We ran MACE-MPA-0 (machine-learned potential) on the (100) surface of Cu2Ge3O8 in C2/m (4.8 Å film) (remark: not the ground state) and found that its specific surface energy is 0.40 J/m². When orthorhombic Al$_5$P$_2$AsSb$_2$(100) in Imm2, No. 44 (slab thickness = 4.1 Å) is calculated with MS2 (remark: doubtful: it includes the strain energy of another functional's geometry), the specific surface energy is 0.66 J/m².